Task: estimate the an index that was given by hand result for N₂Sr₇Tl₃ (space group Cmmm, #65) (gap: HSE06) (remark: with an index that was given by hand).
Answer: mask-induced best-focus difference between two pitches 16.4 nm, thickness giving an optical density (OD) of 3 at a wavelength of 193 nm 92 nm, dense L/S contrast of the mask 95.4 %, film RI at 193 nm 0.85 and extinction coefficient κ of the film at a wavelength of 193 nm 1.23

Task: estimate the r2SCAN with the coupling to phonons result for inverse perovskite InLa₃O.
Answer: linear specific heat coefficient at the r2SCAN level 7.92 mJ/(mol K²)

Task: estimate the r2SCAN result for a (111)-oriented As₃Sr₂Zn₂ surface (space group C2/m, #12).
Answer: IP 3.4 eV

Q: What does r2SCAN+U give for murdochite-type MnNi₆O₈ (temperature: 300) (remark: without scattering by spins)?
A: The maximum directional κ_L at 300 K from the r2SCAN+U phonon Boltzmann transport equation is 16.63 W m-1 K-1, the average lattice thermal conductivity of the isotopically pure crystal at 300 K (BTE, r2SCAN+U) is 16.89 W m-1 K-1, the lattice thermal conductivity along the a axis at 300 K from the Boltzmann transport equation with r2SCAN+U is 16.63 W m-1 K-1, the r2SCAN+U phonon thermal conductivity in the b direction at 300 K from the Boltzmann transport equation is 16.63 W m-1 K-1 and the κ_L along c at 300 K (r2SCAN+U, phonon BTE) is 16.63 W m-1 K-1.

Task: estimate the r2SCAN+D4 result for CY₂ electride (space group R3̄m, #166).
Answer: magnetic moment 0.1 μB per atom

Task: estimate the r2SCAN result for N₄Sr₃U (space group Fmm2, #42).
Answer: magnetic moment 0.0 μB per atom

As measured, CaO3Zr (Pnma) has a density of 4.621 g/cm³ (perovskite type, X-ray cell volume).
Task: estimate the r2SCAN+rVV10 result for orthorhombic perovskite CaO₃Zr.
Answer: ρ 4.65 g/cm3, E_hull (compound itself excluded from the hull) -20 meV per atom and cohesive energy (E_coh) 7.00 eV/atom

Task: estimate the Boltzmann equation in r2SCAN result for hexagonal InO₃Y (space group P6₃cm, #185).
Answer: off-diagonal share of the lattice thermal conductivity at 300 K from r2SCAN Boltzmann transport 4.37 %, anisotropy factor κ_lat(max)/κ_lat(min) at T = 300 K from the BTE with the r2SCAN meta-GGA 1.10, lattice thermal conductivity along the least conductive direction at 300 K (BTE, r2SCAN) 12.12 W m-1 K-1, average phonon linewidth-to-frequency ratio at 300 K from the Boltzmann transport equation with r2SCAN 1.76 % and average lattice thermal conductivity at 300 K (r2SCAN) 12.52 W m-1 K-1

Q: What does Boltzmann equation in r2SCAN give for AgBaTe₃Y (space group Cmcm, #63)?
A: The off-diagonal share of the lattice thermal conductivity at 300 K from r2SCAN Boltzmann transport is 9.72 %, the anisotropy factor κ_lat(max)/κ_lat(min) at T = 300 K from the BTE with the r2SCAN meta-GGA is 2.09, the lattice thermal conductivity along the least conductive direction at 300 K (BTE, r2SCAN) is 0.82 W m-1 K-1, the average phonon linewidth-to-frequency ratio at 300 K from the Boltzmann transport equation with r2SCAN is 2.75 %, the r2SCAN BTE lattice thermal conductivity at 300 K, averaged over x, y and z is 1.18 W m-1 K-1 and the mean phonon thermal conductivity κ_ph at 300 K and 50 nm grain size calculated with the r2SCAN functional is 0.8 W m-1 K-1.

Q: What does r2SCAN give for a (011)-oriented MnMoN₂ surface (space group Pbcm, #57) (remark: perhaps lowered by a distortion)?
A: The surface energy per unit area is 2.4 J/m².

Task: estimate the ensemble Monte Carlo (on r2SCAN's valleys corrected by HSE06) result for Ag₂BeS₄Sn (space group I4̄, #82) (bands: hse06, direction: fastest, kelvin: 300, field: 20, length: 50).
Answer: transient electron drift velocity averaged over the initial 50 nm at 20 kV/cm 0.70 10⁷ cm/s and electron mobility parallel to the electric field (Monte Carlo) 530 cm² V⁻¹ s⁻¹

Q: What does HSE06 give for Ca₂Nb₂O₇ (space group P1̄, #2) (temperature: 300)?
A: The κ_L along the highest-κ_L direction (BTE, HSE06, 300 K) is 3.06 W m-1 K-1, the isotropic average of κ_l at 300 K in the absence of isotopic disorder (HSE06 Boltzmann transport calculation) is 2.57 W m-1 K-1, the HSE06-BTE ratio of four-phonon to total scattering for heat-conducting modes at T = 300 K is 9.2 %, the HSE06 BTE mean free path Λ_50 at 50% thermal conductivity accumulation at 300 K is 16.3 nm, the lattice contribution to the a-axis thermal conductivity at 300 K (HSE06 + BTE) is 2.59 W m-1 K-1 and the HSE06 phonon thermal conductivity in the b direction at 300 K from Boltzmann transport theory is 2.70 W m-1 K-1.

Q: What does r2SCAN give for Gd3Si2O8Br (space group Ima2)?
A: The elastic shear modulus is 53 GPa and the Young's modulus E is 137 GPa.

Task: estimate the r2SCAN result for Ca₃Ga₂O₁₂Si₃ garnet.
Answer: ΔE_f -3.0 eV/atom

Task: estimate the Boltzmann equation in the hybrid HSE06, with O's mass set to 32 result for OV (space group Pmmn, #59) (temperature: 300, mass of: O, mass: 32.0) (remark: without scattering by spins).
Answer: lattice thermal conductivity along the b axis at 300 K from the Boltzmann transport equation in HSE06 with the atomic mass of one element changed 61.16 W m-1 K-1 and c-axis lattice thermal conductivity κ_l at T = 300 K from Boltzmann transport with the HSE06 hybrid functional and a modified mass for one element 52.41 W m-1 K-1

Task: estimate the r2SCAN+U, with HSE06's ε∞ result for CrO₆SbTi (space group P4₂nm, #102).
Answer: static k value 18